Calculated properties

Within HSE06 on r2SCAN geometries, an O atom (bonded to 1 In and 2 Ga; to 2 In and 2 Ga without the defect; 2.99 Å from the defect) at an O vacancy holding two H (charge 0; as two H on metals; the missing O was bonded to 2 In and 1 Ga; nearest metals In at 1.8 Å, Ga at 2.0 Å, In at 2.9 Å, Zn at 3.1 Å and In at 3.3 Å) in amorphous In-Ga-Zn oxide (In:Ga:Zn = 3:1:1) (remark: such values missed their lab check; a learned potential made the glass; includes a lasting rearrangement of the glass) is found to have a quadrupole coupling C_Q of ¹⁷O of 5.42 MHz.